DFT results

orthorhombic Ba1 Co2 O4 (#36) was studied in HSE06, where its formation energy equals -1.79 eV per atom.

Co2Sb2Se5 (P21/m) was studied in r²SCAN+rVV10, where its mass density equals 6.69 g/cm³, its ΔE vs. competing phases equals 40 meV atom⁻¹ and its cohesive energy equals 3.52 eV per atom.

Within r2SCAN, Ba2Sm2MnFe2ScO11 (P21) is found to have a V/N of 13.0 Å³ per atom.

tetragonal Ga1 Ir3 Mn4 (#119) was studied in r2SCAN, where its rigidity modulus equals 85 GPa and its Young modulus equals 220 GPa.

Within r2SCAN, tetragonal N2 Ti1 W1 (#76) is found to have a magnetic moment per atom of 0.00 Bohr magnetons per atom.

Within r2SCAN, orthorhombic Ag5 Au3 Si2 (#51) (non-spin-polarized) is found to have a mass density of 10.96 g/cm³, a cohesive energy of 3.41 eV per atom and a density of states at the Fermi level of 0.212 per eV per atom.

Within r2SCAN, trigonal Cu3 Ni2 (#164) is found to have a rigidity modulus of 74 GPa and a Young modulus of 195 GPa.

monoclinic Al1 F7 Mn1 (#14) was studied in r²SCAN+U, where its V_avg (vs. Li, lower cutoff 1.5 V) equals 3.38 V, its lithium storage capacity with a lower cutoff voltage of 1.5 V equals 499 mAh/g and its volume expansion on discharge to 1.5 V vs. Li metal equals 23 %.

Within r2SCAN, the (310) surface of RuOs2O6 (Pbcn) is found to have a surface energy per unit area of 1.51 J m-2.

WFe5B2 (I4/mcm) was studied in r2SCAN, where its maximum atomic magnetic moment μ_max equals 2.47 μB, its spontaneous magnetization equals 0.00 T, its modulus of the electron spin polarization P(EF) equals 0.00 % and its magnetic energy difference ΔE = E_other − EFM (lowest-energy other order) equals -46 meV per magnetic atom.

Within the RPA on the volume (on r²SCAN's orbitals), orthorhombic H5 Pd7 (#71) is found to have a RPA equilibrium volume of 9.61 Å³ per atom.

NiAl3O6 (R3) was studied in r2SCAN, where its V/N equals 8.7 Å³ per atom.

Cs2TiS3 (Cmcm) was studied in rev-vdW-DF2, where its mass density equals 3.71 g/cm³ and its ΔE vs. competing phases equals -66 meV atom⁻¹.

Within PBEsol, cubic Al1 Ga1 Pt1 (#216) is found to have a bulk modulus of 139 GPa.

The (100) surface of NaBaMnRuO6 (F-43m) was studied in r2SCAN, where its surface energy per unit area equals 0.87 J m-2.

Within r2SCAN, orthorhombic N1 O2 Si1 Y1 (#62) is found to have a calculated smallest direct band-gap energy Eg,dir of 3.76 eV.